Simulation summary

gaseous P(O)H2⁻, singlet, anion of: dihydridooxophosphorus | ωB97X-D3(BJ) | P-O distance: 1.540 Å | P-H distance (center to ligand): 1.472 Å | H-P-H angle: 87 degrees | H-P-O angle: 108 degrees